| crystal | space group | case | method | remark | highest-frequency Γ mode without LO–TO splitting [cm^-1] |
|---|---|---|---|---|---|
| MgCdZn2Te4 | Pm | - | PET-OMAD-S+D3(BJ) (machine-learned potential) | without LO-TO splitting | 282 |
| C | - | two-dimensional structure | GFN1-xTB (tight binding) | without LO-TO splitting | 1507 |
| rhombohedral S1 Se1 Zn2 | R3m | - | GGA-PBE | without LO-TO splitting | 315 |
| tetragonal intermetallic SrAg2Al2 | I4/mmm | - | DFT-LDA | without LO-TO splitting | 314 |